{"compound": "HfNb2Mo3N6", "space_group": "P312, no. 149", "method": "MS1", "density of electronic states g(E) within roughly 0.4 eV on either side of the Fermi level [states/eV per atom]": 0.367}
{"compound": "ordered Hf0.5Ti0.5Ni2", "space_group": "F-43m, no. 216", "system": "neutral Ti antisite on the Ni site, simulation box of 24 atoms", "method": "HSE06", "density of electronic states g(E) within roughly 0.4 eV on either side of the Fermi level [states/eV per atom]": 0.623}
{"compound": "LaAu3Ge", "space_group": "P1", "system": "Sb substituting for Ge, 1 in 7", "method": "optPBE-vdW", "density of electronic states g(E) within roughly 0.4 eV on either side of the Fermi level [states/eV per atom]": 0.453}
{"compound": "Ta2NbWS8", "space_group": "P3m1, no. 156", "system": "vanadium-for-Ta substitution (site 2 of 2), 1/6 substitution", "method": "MGGAC", "density of electronic states g(E) within roughly 0.4 eV on either side of the Fermi level [states/eV per atom]": 0.400, "spin polarization ratio near the Fermi energy [%]": -6.02, "total spin moment per cell [μB]": 2.833, "largest single-site spin moment (m_max) [μB]": 1.707}
{"compound": "TiMo6Al", "space_group": "C2/m, no. 12", "method": "MS1", "density of electronic states g(E) within roughly 0.4 eV on either side of the Fermi level [states/eV per atom]": 0.701}
{"compound": "YbNi2Sn", "space_group": "Pm-3m, no. 221", "method": "r2SCAN", "remark": "doubtful: the average over energy may be far from the value at the Fermi level itself, and can even change the other way", "density of electronic states g(E) within roughly 0.4 eV on either side of the Fermi level [states/eV per atom]": 3.543}
{"compound": "WRu4Al3", "space_group": "I4/mmm, no. 139", "system": "neutral Al antisite on the W site, simulation box of 32 atoms", "method": "r2SCAN", "density of electronic states g(E) within roughly 0.4 eV on either side of the Fermi level [states/eV per atom]": 0.457}
{"compound": "ScMn6GaGe5", "space_group": "P-6m2, no. 187", "system": "neutral Mn antisite on the Ge site (site 3 of 4), simulation box of 39 atoms", "method": "HSE06", "density of electronic states g(E) within roughly 0.4 eV on either side of the Fermi level [states/eV per atom]": 0.355, "spin polarization ratio near the Fermi energy [%]": -28.62, "total spin moment per cell [μB]": 65.09, "largest single-site spin moment (m_max) [μB]": 4.115}
{"compound": "Rh4PtAl5", "space_group": "P4/mmm, no. 123", "system": "neutral vacant Rh site (site 1 of 2), simulation box of 40 atoms", "method": "PBEsol", "density of electronic states g(E) within roughly 0.4 eV on either side of the Fermi level [states/eV per atom]": 0.327}
{"compound": "ZnGa8Al2", "space_group": "P4/mmm, no. 123", "method": "PBEsol", "density of electronic states g(E) within roughly 0.4 eV on either side of the Fermi level [states/eV per atom]": 0.377}
{"compound": "AgIn6Au5Sn3", "space_group": "P1, no. 1", "method": "r2SCAN+D3(BJ)-ATM", "density of electronic states g(E) within roughly 0.4 eV on either side of the Fermi level [states/eV per atom]": 0.334}
{"compound": "Fe13Ge3", "space_group": "Pm-3m", "method": "r2SCAN", "density of electronic states g(E) within roughly 0.4 eV on either side of the Fermi level [states/eV per atom]": 0.642, "spin polarization ratio near the Fermi energy [%]": -44.17, "largest single-site spin moment (m_max) [μB]": 2.875}
{"compound": "CaSn2BiSb", "space_group": "P21/m", "method": "r2SCAN", "density of electronic states g(E) within roughly 0.4 eV on either side of the Fermi level [states/eV per atom]": 0.401}
{"compound": "Sr2Cu4AsSb3", "space_group": "P-4m2", "system": "neutral As-on-Sb antisite (4-fold site), 30-atom cell", "method": "PBEsol", "density of electronic states g(E) within roughly 0.4 eV on either side of the Fermi level [states/eV per atom]": 0.311}
{"compound": "SrPt5", "space_group": "P6/mmm, no. 191", "system": "Al-for-Pt substitution (6-fold site), 1/30 substitution", "method": "PBEsol", "density of electronic states g(E) within roughly 0.4 eV on either side of the Fermi level [states/eV per atom]": 0.669}
{"compound": "HfPt4Se10", "space_group": "P-3m1", "system": "neutral Se vacancy (site 1 of 5), 45-atom cell", "method": "SOGGA", "density of electronic states g(E) within roughly 0.4 eV on either side of the Fermi level [states/eV per atom]": 0.250}